First-principles data

Q: What does DFT (r2SCAN) give for a neutral P vacancy (site 6 of 7) in Ga8P7As [P3m1] (48-atom cell)?
A: The mean outward shift of the defect site's first shell of neighbours is -0.195 Å and the largest shift of a host atom is 0.291 Å.

Task: estimate the PET-OMat-S (machine-learned potential) result for Fe4RhPd4 [I4/mmm].
Answer: volume 14 Å³/atom